DFT results

Nb5PdPt4 (P4/mmm); r2SCAN; mean Bader atomic volume of niobium: 13.5 Å^3; mean Bader atomic volume of palladium: 17.9 Å^3; mean Bader atomic volume of platinum: 19.0 Å^3
Ti<sub>3</sub>Mn<sub>3</sub>S<sub>8</sub> (R-3m); r2SCAN; mean Bader atomic volume of manganese: 12.8 Å^3; mean Bader atomic volume of titanium: 9.4 Å^3; mean Bader atomic volume of sulfur: 25.4 Å^3
Cu<sub>4</sub>Sc<sub>3</sub>Si<sub>2</sub> (P-62m); r2SCAN; mean Bader atomic volume of scandium: 10.9 Å^3; mean Bader atomic volume of copper: 15.7 Å^3; mean Bader atomic volume of silicon: 21.5 Å^3
ReLiNa<sub>4</sub>O<sub>6</sub> (C2/m); r2SCAN; mean Bader atomic volume of sodium: 7.7 Å^3; mean Bader atomic volume of lithium: 3.5 Å^3; mean Bader atomic volume of rhenium: 8.6 Å^3; mean Bader atomic volume of oxygen: 15.5 Å^3
La6FeAs2 (P-62m); r²SCAN+rVV10; mean Bader atomic volume of lanthanum: 26.6 Å^3; mean Bader atomic volume of iron: 25.8 Å^3; mean Bader atomic volume of arsenic: 32.0 Å^3
BiCaTlF<sub>6</sub> (P-31c); r2SCAN; mean Bader atomic volume of thallium: 32.8 Å^3; mean Bader atomic volume of calcium: 12.1 Å^3; mean Bader atomic volume of bismuth: 18.4 Å^3; mean Bader atomic volume of fluorine: 18.8 Å^3
Y2Mg3Cu (P63/mmc); r2SCAN; mean Bader atomic volume of yttrium: 22.0 Å^3; mean Bader atomic volume of magnesium: 13.7 Å^3; mean Bader atomic volume of copper: 41.7 Å^3
Cd<sub>2</sub>Ba<sub>3</sub>Sb<sub>4</sub> (C2/m); r²SCAN+rVV10; mean Bader atomic volume of barium: 29.2 Å^3; mean Bader atomic volume of cadmium: 24.8 Å^3; mean Bader atomic volume of antimony: 44.0 Å^3
SiP2O7 (Pa-3); r2SCAN; mean Bader atomic volume of silicon: 2.4 Å^3; mean Bader atomic volume of phosphorus: 2.6 Å^3; mean Bader atomic volume of oxygen: 15.0 Å^3
RuCrO4 (I4_1md); r²SCAN+U; mean Bader atomic volume of chromium: 7.4 Å^3; mean Bader atomic volume of ruthenium: 9.9 Å^3; mean Bader atomic volume of oxygen: 11.1 Å^3
SnMn<sub>2</sub>TlO<sub>6</sub> (P1); r²SCAN+U; mean Bader atomic volume of thallium: 15.9 Å^3; mean Bader atomic volume of manganese: 9.0 Å^3; mean Bader atomic volume of tin: 10.5 Å^3; mean Bader atomic volume of oxygen: 12.8 Å^3
ZnIr<sub>2</sub>V (P4/mmm); r2SCAN; mean Bader atomic volume of vanadium: 8.5 Å^3; mean Bader atomic volume of iridium: 18.0 Å^3; mean Bader atomic volume of zinc: 10.2 Å^3
HgCeF6 (Fm-3m); r2SCAN; mean Bader atomic volume of cerium: 16.0 Å^3; mean Bader atomic volume of mercury: 18.4 Å^3; mean Bader atomic volume of fluorine: 17.4 Å^3
K2Ag2SnS4 (P2/c); r²SCAN+rVV10; mean Bader atomic volume of potassium: 21.3 Å^3; mean Bader atomic volume of silver: 21.3 Å^3; mean Bader atomic volume of tin: 17.5 Å^3; mean Bader atomic volume of sulfur: 29.9 Å^3
Ni<sub>5</sub>P<sub>4</sub> (P6<sub>3</sub>mc); r2SCAN; mean Bader atomic volume of nickel: 10.2 Å^3; mean Bader atomic volume of phosphorus: 14.1 Å^3
Ba2CoPdN (P4/mmm); r2SCAN; mean Bader atomic volume of barium: 25.7 Å^3; mean Bader atomic volume of cobalt: 18.7 Å^3; mean Bader atomic volume of palladium: 32.1 Å^3; mean Bader atomic volume of nitrogen: 14.4 Å^3
ScCaCsBr<sub>6</sub> (P312); r²SCAN+rVV10; mean Bader atomic volume of cesium: 39.8 Å^3; mean Bader atomic volume of calcium: 13.6 Å^3; mean Bader atomic volume of scandium: 10.4 Å^3; mean Bader atomic volume of bromine: 41.6 Å^3
In<sub>5</sub>Mg<sub>2</sub>Ca (I4/mmm); r2SCAN; mean Bader atomic volume of calcium: 14.6 Å^3; mean Bader atomic volume of magnesium: 8.2 Å^3; mean Bader atomic volume of indium: 32.8 Å^3
CoYSb<sub>2</sub> (P4/nmm); r2SCAN; mean Bader atomic volume of yttrium: 16.0 Å^3; mean Bader atomic volume of cobalt: 14.7 Å^3; mean Bader atomic volume of antimony: 29.2 Å^3
TlNaO<sub>2</sub> (R-3m); r2SCAN; mean Bader atomic volume of sodium: 8.2 Å^3; mean Bader atomic volume of thallium: 15.8 Å^3; mean Bader atomic volume of oxygen: 14.9 Å^3
Zn<sub>4</sub>CuHf (P4/mmm); r2SCAN; mean Bader atomic volume of hafnium: 16.4 Å^3; mean Bader atomic volume of copper: 13.1 Å^3; mean Bader atomic volume of zinc: 14.6 Å^3
Cr<sub>5</sub>Se<sub>8</sub> (C2/m); r2SCAN; mean Bader atomic volume of chromium: 10.6 Å^3; mean Bader atomic volume of selenium: 26.7 Å^3
SrPtP2O7 (Imma); r2SCAN; mean Bader atomic volume of strontium: 17.8 Å^3; mean Bader atomic volume of platinum: 17.9 Å^3; mean Bader atomic volume of phosphorus: 2.8 Å^3; mean Bader atomic volume of oxygen: 15.6 Å^3
Ni<sub>3</sub>Mo<sub>4</sub>Sc<sub>2</sub>C<sub>3</sub> (C2/c); r2SCAN; mean Bader atomic volume of scandium: 10.5 Å^3; mean Bader atomic volume of molybdenum: 13.6 Å^3; mean Bader atomic volume of nickel: 15.9 Å^3; mean Bader atomic volume of carbon: 10.5 Å^3